{"compound": "Ca2Fe3CoSi2P2", "space_group": "C2", "method": "DFT-PBEsol", "average DOS within approximately ±0.4 eV of the Fermi level [states/eV per atom]": 0.640, "Hill shear modulus [GPa]": 93.73, "Young's modulus (Voigt–Reuss–Hill average) [GPa]": 224.6, "highest Gamma-point phonon wavenumber of the calculated cell [cm^-1]": 424.5, "excess enthalpy over a mechanical mixture of I4mm CaCo2SiP and I4mm CaFe2SiP [meV atom⁻¹]": -13.26, "VRH Poisson's ratio": 0.198}